Calculated properties

When a lone N adatom on the dehydroxylated, siloxane-reconstructed α-quartz SiO<sub>2</sub>(0001) surface is calculated with r2SCAN+rVV10 (remark: this method missed its lab check on barriers; the search for paths was incomplete; the adatom is metastable, as it's lower once it enters or rearranges the surface), the hopping barrier along the easiest diffusion direction is 0.013 eV and the ΔE<sub>hop</sub>, second easiest direction is 0.018 eV.
When a Si atom (bonded to 4 O at 1.60 to 1.63 Å; 5.5 Å into the amorphous SiO2 from the interface) in a stack of amorphous SiO<sub>2</sub> film on rutile-type SnO<sub>2</sub>(101) is calculated with r2SCAN ΔSCF on HSE06 geometries (remark: atoms' shifts narrowly missed their lab check; one small model of the interface; the frozen core made Si's shifts 12% too large in test molecules), the ΔE<sub>B</sub>(Si 2p) referenced to the average line position inside the a-SiO<sub>2</sub> layer is 0.08 eV.
When a shorted MIM structure with nickel-terminated NiAl(001) plates and a (001)-oriented P4mm PbZr<sub>0.5</sub>Ti<sub>0.5</sub>O<sub>3</sub> insulator (17 cation planes thick, ending in PbO, ordered alloy, CsCl-type NiAl strained to fit the film, abrupt single-domain model, planes counted from the interface that the polarization points away from) is calculated with r2SCAN+rVV10 (remark: not checked against measurements), the average cation charge from Bader analysis in cation layer 1 is 1.34 e, the average cation charge from Bader analysis in cation layer 2 is 2.46 e, the average cation charge from Bader analysis in cation layer 3 is 1.40 e, the average cation charge from Bader analysis in cation layer 4 is 2.46 e, the average cation charge from Bader analysis in cation layer 5 is 1.40 e and the average cation charge from Bader analysis in cation layer 6 is 2.46 e.
We ran HSE06 on Tc replacing Zn in wurtzite ZnO (charge +3, spin 1, about C3v symmetry, nucleus: Tc with 5 O at 1.83 to 2.11 Å, part of the defect and with the most spin) (remark: transition-metal guests' couplings missed their lab check; the orbital term is left out, and may be large) and found that its ⁹⁹Tc Fermi-contact hyperfine constant is -326 MHz and its ⁹⁹Tc dipolar hyperfine constant b (A∥ = a + 2b) is 63.8 MHz.